At the PBEsol level, an iridium-on-nickel substitution in MnP-type NiSi (remark: not checked against measurements) shows a lowest eigenvalue of the elastic dipole tensor (positive for lattice expansion) of 5.8 eV, an intermediate eigenvalue of the elastic dipole tensor (positive for lattice expansion) of 6.3 eV and a highest principal component of the elastic dipole tensor, P$_{max}$ (positive for expansion of the host) of 7.7 eV.
At the HSE06-D3(BJ)//r2SCAN+rVV10 level, the reaction Ru(CO)3(tmm·H)* + H2 → Ru(CO)2(tmm·H)(H2)* + CO on O-bound Ru(CO)$_3$(TMM·H) complex from the reaction of Ru(TMM)(CO)$_3$ (TMM = trimethylenemethane) with surface O-H on amorphous TiO$_2$ having 4.1 OH per nm² (1.46 nm² supercell) (remark: not checked against measurements; a lower path may exist; one patch of a glass that a learned potential made) shows a ΔE‡ (from the adsorbed state) of 1.43 eV and a saddle-point energy relative to the isolated reactants of 1.33 eV.
At the HISS level, an interstitial O2 molecule in amorphous InGaZnO4 (cooled at 270 K/ps) (at a site beside a void where it rests at charge 0 as a triplet O2 molecule, with O bonded to no metal, and O bonded to In at 2.59 Å) (remark: a learned potential made the glass; not checked against measurements, and a related check on crystals missed; one site in one model) shows a (0/2-) thermodynamic transition level below the conduction band edge of 0.99 eV, a (0/1-) thermodynamic transition level below the conduction band edge of 1.52 eV and a (1-/2-) thermodynamic transition level below the conduction band edge of 0.46 eV.
At the r2SCAN molecular dynamics level, one impact of a neutral 50 eV Ar atom on Cl:Si$_{0.5}$Ge$_{0.5}$(100)-2×1 with one terminal Cl on each of the two atoms of every dimer (incident along the normal, aimed at a point 0.1 Å from the middle of the widest gap between the top atoms, on a line that passes 1.85 Å from Ge 1.2 Å below the top and 0.23 Å from Ge 2.5 Å below the top, slab at 0 K, depths below the host's highest atom, negative above it) (remark: one trajectory, not a mean) shows a total kinetic energy of the slab atoms after 243.6 fs of 4.33 eV.
At the r2SCAN + Landauer transport level, the Σ13 (510)[001] symmetric tilt grain boundary in bcc Nb (remark: this method missed its lab check) shows an AR of 0.443 fΩ m², a R̄ of 46.1 % and a conductance per area from the Landauer formula of 1.041 ×10¹⁵ S/m².
According to r2SCAN with half a core hole, an O atom (neighbours Zn at 1.91 Å (which has 4 O), Zn at 2.04 Å (5 O), In at 2.12 Å (6 O)) in amorphous In-Ga-Zn oxide (In:Ga:Zn = 4:2:3) (defect-free, quenched sample 4, rearranged to a lower form, 1 eV broadening, energy scale calibrated to ZnO's measured peak) (remark: such values missed their lab check; a learned potential made the glass) has an onset energy of the oxygen K-edge NEXAFS spectrum at the 0.25 Mb level of 531.20 eV, a centre of gravity of the oxygen K-edge X-ray absorption spectrum over 528–548 eV of 538.60 eV, an O K-edge XAS peak position (1st of 4 peaks) of 534.7 eV, an O K-edge absorption peak energy (2nd of 4 peaks) of 537.1 eV, an energy of the 3rd of 4 peaks in the O K-edge XAS spectrum of 540.0 eV and an O K-edge XAS peak position (4th of 4 peaks) of 546.4 eV.
According to PBEsol on HSE06 geometries, the complex formed by a vacancy on the tin sublattice and a hydrogen interstitial defect in tetragonal rutile SnO$_2$ (q = -2, S = 1/2, approximately C1 symmetry) has a total spin population on the H atoms of 0.00 electrons, a total spin population on the O atoms of 1.02 electrons and a total spin population on the Sn atoms of -0.02 electrons.
According to DD-PBE0, one F atom replacing one O atom in amorphous In-Ga-Zn oxide (In:Ga:Zn atomic ratio 3:1:2) (on O site, pre-defect bond distances to Ga/In/In = 1.90/2.04/2.20 Å, E$_C$ − E$_F$ = 0, w.r.t. ½F$_2$ and ½O$_2$) (remark: a learned potential made the glass; not checked against measurements; one site in one model) has a formation energy in charge state +1 of -1.14 eV and a formation energy in charge state -1 of 0.04 eV.
According to harmonic transition-state theory on rev-vdW-DF2, the reaction Ru(PhEt)(chd)* → Ru(cyclo[CH2CHCHCHCHCH])(PhEt)* + H* on Ru(0001) precovered with 1.3 PhEt per nm² (1.59 nm² cell, PhEt: ethylbenzene, chd: 1,3-cyclohexadiene) (remark: this method missed its lab check on clean surfaces' barriers; any barrier to entering the layer is left out; may be too fast, as any rise to the separated fragments isn't counted) has a log10(reaction probability per collision from the gas) at 300 °C, site blocking by the layer ignored of -0.1.
At the LDA level, tetragonal (P42/nmc) ZrO2 with Ge on 12.5% of the cation sites, with the dopants clustered on neighbouring sites (stress-free, Zr28Ge4O64 cell) (remark: not checked against measurements) shows a mean optical dielectric constant of 5.45.
At the LDA level, wurtzite AlN containing 16.7 at.% gadolinium relative to total cations ((0001) thin film under -1% biaxial strain, one quasirandom Al$_{40}$Gd$_8$N$_{48}$ supercell, monodomain state) (remark: not checked against measurements) shows a piezoelectric modulus e$_{33}$ of 1.55 C/m², a piezoelectric modulus e$_{31}$ of -0.78 C/m², a piezoelectric modulus e$_{15}$ of -0.53 C/m² and a piezoelectric stress constant e$_{31}$,f of a clamped thin film of -1.40 C/m².
At the optB88-vdW//rev-vdW-DF2 level, CH$_3$CCHC(CH$_2$)O adsorbed on the Al/Co-terminated CoAl(110) surface (remark: the same calculation in rev-vdW-DF2 missed its lab check) shows a ΔE$_f$ (vs. CH$_4$(g), H$_2$O(g), H$_2$(g)) of 4.35 eV.
According to ωB97X-D3(BJ), gaseous WF4(NH2) (name: amidotetrafluorotungsten) has a max. bond angle F-W-N of 112 deg.
According to harmonic transition-state theory on RPBE//rev-vdW-DF2, the reaction SiClI3* → SiI3* + Cl* on Si-terminated PtSi(011) (axes b < a < c) (remark: the path may rise further; it probably has a faster way to split; only an estimate, as no saddle converged) has a log10 of the reaction probability per incident gas molecule at 300 °C of -8.6.
At the r2SCAN+rVV10 level, a tungsten-on-indium substitution in InP (remark: this charge state isn't settled) shows a shortest W–P bond length, q = 0 of 2.36 Å and a Δr(W) from the lattice site, q = 0 of 0.02 Å.
According to ωB97X-D3(BJ), gaseous WO2(NEtMe)2 (name: bis(ethylmethylamido)dioxotungsten) has a distance between the central W atom and a coordinating O atom of 1.718 Å, a distance between the central W atom and a coordinating N atom of 1.937 Å, a N–W–N angle of 110 deg, a minimum N-W-O angle of 107 deg, a max. bond angle N-W-O of 109 deg and an O–W–O angle of 115 deg.